When B2AsSb (R3m) (+0.8% biaxial strain in the (0001) plane) is calculated with DFT (PBEsol), the volume is 16.0 Å³/atom. We ran DFT (PBEsol) on In2AgSn2 (P3m1) and found that its volume is 25.7 Å³/atom. We ran hybrid DFT (HSE06) on FePt2Pd (P4/mmm) (remark: not the ground state) and found that its volume is 14.6 Å³/atom. When Y3CuPbS7 (P63) is calculated with DFT (PBEsol), the volume is 20.8 Å³/atom.